r²SCAN gives the (001) surface of tetragonal YMnCoSi2 (space group #129) a surface formation energy of 1.85 J m⁻².
PBEsol predicts that CrRu (space group Pmma) has a magnetization M of 0.00 μ_B/atom.
r²SCAN gives tetragonal Mn4Co8Si2AsP (space group #123) a bulk modulus K of 226 GPa.
r2SCAN+rVV10 predicts that tetragonal CuSc2TeO6 (space group #136) has a magnetization M of 0.00 μ_B/atom.
HSE06 predicts that triclinic LiAl(CO3)2·10H2O (space group #2) has a theoretical energy gap of 6.94 eV.
r2SCAN+rVV10 predicts that rhombohedral Hg9(AsO4)4 (space group #161) has a modulus of rigidity (G) of 21 GPa and a Young's modulus of 57 GPa.
r²SCAN gives the (105) surface of tetragonal LiBa3Sc2InAs2O5 (space group #119) (remark: may be polar) a surface formation energy of 0.85 J m⁻².
r2SCAN+DMFT on the frontier bands at 600 K gives monoclinic Ga4VO8 (space group #12) an instantaneous local magnetic moment along one axis from DMFT on the frontier bands of 1 Bohr magnetons.
derived from r2SCAN and from the RPA on formation and cohesion (on r2SCAN's orbitals) gives orthorhombic palladium monogermanide a discrepancy in energy of formation between the random-phase approximation and the exchange-correlation functional of 0.01 eV per atom.
r2SCAN+U, by a search for non-collinear orders gives cubic Li6Mn4TeF12 (space group #217) a net magnetic moment (non-collinear calculation) of 0.00 μB per formula unit.
PBEsol+DMFT at 600 K with a fixed double counting, paramagnetic predicts that SmFe4Al8 (space group P1) (double counting: fixed, kelvin: 600) (remark: 4f levels left out; 4f moments left out) has a paramagnetic DMFT band gap of 0.0 eV, a long-time μ_loc (DMFT) of 2.00 Bohr magnetons and an instantaneous local moment (DFT+DMFT) of 2.46 Bohr magnetons.
r²SCAN predicts that trigonal Hf3V6MnAl2 (space group #156) (remark: the magnetic order is undecided) has a magnetization M of 0.02 μ_B/atom.